When LiLaCdAs2 (Pmmm) is calculated with DFT-PBEsol, the heat of formation is -0.77 eV/atom.

As measured, GaN (P63mc) has a band gap of 3.39 eV (300 K). We ran PBE0@PBE on GaN and found that its calculated energy gap is 3.86 eV.

We ran DFT-PBEsol on ScBN2 (P3m1) and found that its lattice parameter along the a axis is 3.044 Å, its lattice constant c is 4.980 Å, its volumetric mass density is 3.481 g/cm3, its nearest-neighbor distance averaged over all atoms is 1.688 Å and its average nearest-neighbor distance around Sc (CN = 4) is 2.008 Å.

When TiGeO4 (Pmma) (2/2 superlattice) is calculated with DFT-PBEsol, the calculated energy gap is 2.09 eV.

When an atomically thin sheet of IrO2 is calculated with LDA (VWN), the density of states within about 0.2 eV of the Fermi energy is 0.856 states/eV per atom.

We ran rev-vdW-DF2 on an atomically thin sheet of TaS2 (double layer, interlayer rotation 180°, S at the Ta top site) and found that its work function Φ is 6.16 eV.

We ran PBE0@PBE on Mg3Zn3S4Se2 (R3) (2 + 2 superlattice) and found that its calculated energy gap is 3.99 eV.

We ran optB88-vdW on WSeS (P-3m1) (2/2 superlattice) and found that its harmonic mean of the directional hole effective masses is 0.821 m0.